Calculated properties

MnYNaBr6 (space group No. 163) | r²SCAN+U+rVV10 | magnetic moment: 0.00 Bohr magnetons per atom
FeGeOSe (space group No. 19) | r2SCAN meta-GGA | energy separation to the next valence band of the same spin: 0.12 eV
Ba3Ge6O12N2 (space group No. 147) | r2SCAN meta-GGA | average Ba Bader charge: 1.68 e | average Ge Bader charge: 2.37 e | average O Bader charge: -1.32 e | average N Bader charge: -1.69 e
ordered Zr0.5Ti0.5RhSb (space group No. 6) | r²SCAN shifted to the HSE06 gap | computed absorption onset energy minus bandgap: 0.56 eV | lowest photon energy with direct absorption coefficient α_dir ≥ 10 μm⁻¹: 2.36 eV | absorption coefficient at 589 nm from direct transitions: 1.7 per μm | ideal PCE at 0.5 μm absorber thickness (direct transitions only): 16.0 %
FeSr2O4 (space group No. 14) | r²SCAN+U shifted to the HSE06 gap | static index of refraction (electronic only): 2.01 | ε_inf: 4.03 | optical constant n at 589 nm: 2.16 | Δn (long-wavelength limit): 0.157 | birefringence value (Δn) at λ = 589 nm: 0.213 | lowest photon energy with direct absorption coefficient α_dir ≥ 1 μm⁻¹: 2.45 eV
L10 PtCr | r2SCAN meta-GGA | absorptive part of the interband relative permittivity at 3 eV: 21 | absorptive part of the interband relative permittivity at 5 eV: 7.3
CoTa4P (space group No. 97) | r2SCAN meta-GGA | Fermi-level DOS projected onto Ta 5d orbitals (per eV per Ta atom): 0.31 | Fermi-level DOS projected onto Co 3d orbitals (per eV per Co atom): 0.41 | Fermi-level DOS projected onto P 3p orbitals (per eV per P atom): 0.021
Ba3La3YTe8 (space group R-3m) | r²SCAN+rVV10 | ρλ along the worst axis: 40.6 ×10⁻¹⁶ Ω m²
SnRa4I4 (space group No. 12) | r²SCAN+rVV10 | EFG tensor eigenvalue Vzz for Sn: 2.21 ×10²¹ V/m² | (Vxx − Vyy)/Vzz at the Sn site: 0.78
ordered SrZn2Ga0.5Al1.5 (space group No. 115) | r2SCAN meta-GGA | Zn 3d electron count per atom (filled states): 9.9 | Zn 3d-band center vs. EF (occupied states): -7.45 eV | Ga 4s electron count per atom (filled states): 1.4 | Ga 4s-band center vs. EF (occupied states): -6.13 eV | Ga 4p electron count per atom (filled states): 2.9 | Ga 4p-band center vs. EF (occupied states): -2.69 eV
Ga2Co4Zr3 (space group No. 12) | r2SCAN meta-GGA | elastic constant C44: 67.0 GPa | elastic constant C55: 41.1 GPa | elastic constant C66: 42.5 GPa | elastic constant C15: -15.2 GPa | elastic constant C25: 7.1 GPa | elastic constant C35: 10.4 GPa
half-Heusler SnCoTa | r2SCAN meta-GGA | average atomic basin volume of tantalum from Bader analysis: 15.9 Å3 | average atomic basin volume of cobalt from Bader analysis: 15.5 Å3 | average atomic basin volume of tin from Bader analysis: 20.4 Å3
CoTlCsBr4 (space group No. 11) | r²SCAN+U+rVV10 shifted to the HSE06 gap | lowest photon energy with direct absorption coefficient α_dir ≥ 1 μm⁻¹: 3.86 eV | computed absorption onset energy minus bandgap: 0.21 eV | lowest photon energy with direct absorption coefficient α_dir ≥ 10 μm⁻¹: 4.76 eV | absorption coefficient at 589 nm from direct transitions: 0.00 per μm | ideal PCE at 0.5 μm absorber thickness (direct transitions only): 0.2 %
CaPdCu2Si (space group Imm2) | r2SCAN meta-GGA | minimum Cu–Si interatomic distance: 2.31 angstrom | minimum Pd–Si interatomic distance: 2.36 angstrom | minimum Ca–Cu interatomic distance: 3.04 angstrom
magnesium hydroxyphosphate (Mg2(PO4)(OH)) (space group No. 62) | r²SCAN shifted to the HSE06 gap | na(589 nm): 1.59 | refractive index along the b axis at 589 nm: 1.57 | refractive index along the c axis at 589 nm: 1.57 [experiment: Mg2(PO4)(OH) (holtedahlite, P31m): refractive index 1.599 (single crystal, at 589 nm, in the basal plane), refractive index 1.597 (at 589 nm, along c, natural sample)]
Bi2Ca2Ra2O (space group No. 139) | HSE06 hybrid DFT | computed direct gap Eg^dir: 0.93 eV | bandgap calculated with spin–orbit coupling (SOC): 0.27 eV | computed smallest same-k valence-to-conduction gap with SOC: 0.27 eV
α-rubidium oxalate | r2SCAN meta-GGA | elastic constant C11: 42.2 GPa | elastic constant C12: 18.3 GPa | elastic constant C13: 15.6 GPa | elastic constant C22: 37.9 GPa | elastic constant C23: 18.1 GPa | elastic constant C33: 52.1 GPa
ordered Y2BiTe0.5Se0.5 (space group No. 10) | r²SCAN+rVV10 | volume: 28.7 Å³ per atom
SrNiAu11 (space group C2/m) | r2SCAN meta-GGA | average atomic basin volume of strontium from Bader analysis: 17.7 Å3 | average atomic basin volume of nickel from Bader analysis: 11.6 Å3 | average atomic basin volume of gold from Bader analysis: 19.5 Å3
PdGdKO3 (space group No. 12) | r2SCAN meta-GGA | paramagnetic Curie temperature θp: -10 K
Sr2SiSe4 (space group No. 40) | r²SCAN+rVV10 | EFG tensor eigenvalue Vzz for Si: 0.53 ×10²¹ V/m² | (Vxx − Vyy)/Vzz at the Si site: 0.94
PbZn4SiTeO10 (space group Pnma) | r2SCAN meta-GGA | elastic constant C44: 47.7 GPa | elastic constant C55: 51.4 GPa | elastic constant C66: 51.4 GPa
Cu6LaSr2 (space group No. 191) | r2SCAN meta-GGA | shortest Cu–Cu distance: 2.44 angstrom | minimum La–Cu interatomic distance: 3.19 angstrom | minimum Sr–Cu interatomic distance: 3.21 angstrom
Pd5Sr2Sb2 (space group No. 123) | r2SCAN meta-GGA | absorptive part of the interband relative permittivity at 3 eV: 8.4 | absorptive part of the interband relative permittivity at 5 eV: 5.0
MoBiO4F (space group No. 12) | r2SCAN meta-GGA | elastic constant C46: 0.7 GPa
LiKSiAs2 (space group No. 12) | r2SCAN meta-GGA | absolute value of the nuclear quadrupole coupling constant of lithium: 0.083 MHz | position of the highest-frequency peak in the lithium NQR spectrum: 0.042 MHz | EFG tensor eigenvalue Vzz for Si: -0.42 ×10²¹ V/m² | (Vxx − Vyy)/Vzz at the Si site: 0.21
Na3Rb2IO6 (space group No. 12) | r²SCAN+SOC | VB spin splitting: 0.00 meV | k-linear spin-splitting coefficient of the valence band: 0.00 eV Å | spin-orbit-induced spin splitting in the conduction band: 0.00 meV | spin-splitting parameter α of the conduction band: 0.00 eV Å
La3RuAl (space group P-1) | r2SCAN meta-GGA | minimum La–Ru interatomic distance: 2.53 angstrom | shortest Al–Al distance: 2.66 angstrom
Pt9Sc2Sb (space group No. 123) | r2SCAN meta-GGA | Sb 5p electron count per atom (filled states): 3.0 | Sb 5p-band center vs. EF (occupied states): -5.87 eV
InCaCsBr6 (space group No. 149) | r²SCAN+rVV10 shifted to the HSE06 gap | lowest photon energy with direct absorption coefficient α_dir ≥ 1 μm⁻¹: 4.20 eV | computed absorption onset energy minus bandgap: 0.08 eV | lowest photon energy with direct absorption coefficient α_dir ≥ 10 μm⁻¹: 4.44 eV | absorption coefficient at 589 nm from direct transitions: 0.00 per μm | ideal PCE at 0.5 μm absorber thickness (direct transitions only): 0.0 %
Al2GaPt5 (space group No. 55) | r2SCAN meta-GGA | N(EF) with SOC: 0.33 per eV per atom
TmHoRb2S4 (space group No. 10) | HSE06 hybrid DFT (remark: 4f levels left out) | computed band-gap energy: 3.22 eV